First-principles data

Crystal & Case & Theory & Remark & E_seg(Ba) from mid-film, negative when favorable [eV per Ba] \\
\hline
a free-standing (001) film of 6 cation layers cut from monoclinic (P21/c) Hf0.5Zr0.5O2 & Hf and Zr in alternate planes, 2×1 cell, bare, doped with 1 Ba for Hf and 1 O vacancy per 53 Å² cell, dopants in the outermost cation layer at the face with the lower vacuum level before doping & one-shot HSE06 on r2SCAN+rVV10 orbitals and geometries & the same calculation in r2SCAN+rVV10 missed its lab check; includes a lasting rearrangement of the host & -3.353 \\